compound, symmetry, method, result
Sc3Nb2WC6, C2/m, DFT (r2SCAN), elastic constant (C44) 190 GPa; elastic constant (C55) 189 GPa; elastic constant (C66) 193 GPa; elastic constant (C15) -17.9 GPa; elastic constant (C25) 18.1 GPa; elastic constant (C35) 0.0 GPa
K2P2O5F2, C2/c, DFT (r2SCAN), elastic constant (C46) -3.8 GPa
SrAg2TiF8, P2/m, DFT (r2SCAN), elastic constant (C44) 13.5 GPa; elastic constant (C55) 14.2 GPa; elastic constant (C66) 18.3 GPa; elastic constant (C15) -8.2 GPa; elastic constant (C25) -3.9 GPa; elastic constant (C35) -11.6 GPa
V2Pd13, P-1, DFT (r2SCAN), elastic constant (C24) 6.3 GPa; elastic constant (C25) 11.3 GPa; elastic constant (C26) -26.5 GPa; elastic constant (C34) 5.1 GPa; elastic constant (C35) -32.1 GPa; elastic constant (C36) 8.3 GPa
C4H2Ag2O4, P21/c, r2SCAN+rVV10, elastic constant (C11) 67.1 GPa; elastic constant (C12) 28.7 GPa; elastic constant (C13) 31.2 GPa; elastic constant (C22) 47.9 GPa; elastic constant (C23) 27.7 GPa; elastic constant (C33) 58.3 GPa
FeP5O15, P21/m, r2SCAN+U+rVV10, elastic constant (C44) 9.9 GPa; elastic constant (C55) 12.6 GPa; elastic constant (C66) 26.3 GPa; elastic constant (C15) 2.4 GPa; elastic constant (C25) 1.5 GPa; elastic constant (C35) 1.7 GPa
Ti6VRh5, Cmmm, DFT (r2SCAN), elastic constant (C44) 60.9 GPa; elastic constant (C55) 60.8 GPa; elastic constant (C66) 80.2 GPa
AuSiTe, C2/m, r2SCAN+rVV10, elastic constant (C44) 1.6 GPa; elastic constant (C55) 36.9 GPa; elastic constant (C66) 23.4 GPa; elastic constant (C15) 20.0 GPa; elastic constant (C25) 4.5 GPa; elastic constant (C35) -4.5 GPa
CoSO4, Pnma, r2SCAN+U, elastic constant (C11) 191 GPa; elastic constant (C12) 62.7 GPa; elastic constant (C13) 71.6 GPa; elastic constant (C22) 122 GPa; elastic constant (C23) 42.7 GPa; elastic constant (C33) 122 GPa
Ti3NSe, Cmcm, DFT (r2SCAN), elastic constant (C11) 259 GPa; elastic constant (C12) 111 GPa; elastic constant (C13) 124 GPa; elastic constant (C22) 198 GPa; elastic constant (C23) 116 GPa; elastic constant (C33) 352 GPa
MgCrSF5, P-1, r2SCAN+U, elastic constant (C24) 7.2 GPa; elastic constant (C25) -3.7 GPa; elastic constant (C26) -1.2 GPa; elastic constant (C34) 4.2 GPa; elastic constant (C35) -0.8 GPa; elastic constant (C36) 1.9 GPa
Y4Zr3O12, P-1, DFT (r2SCAN), elastic constant (C11) 292 GPa; elastic constant (C12) 135 GPa; elastic constant (C13) 125 GPa; elastic constant (C22) 238 GPa; elastic constant (C23) 120 GPa; elastic constant (C33) 256 GPa